First-principles data

RPBE ΔSCF on r2SCAN+rVV10 geometries predicts that a surface Ir atom (bonded to 9 Ir, and to Si of the adsorbate; 0.1 Å above the adsorbate-free surface's top heavy atom) beside reacted SiH2(NHtBu)2 (split into C8H20N2Si (on Ir) and 2 × H (on Ir)) on clean (111) surface of iridium (coverage 0.63 per nm²) (remark: its lab check passed, but had no case like this; other products may be lower) has a core-level Ir 4f7/2 binding energy (from the Fermi level, calibrated to one measured line) of 60.43 eV and a core-level Ir 4f7/2 binding-energy shift (relative to the substrate's own line) of -0.38 eV.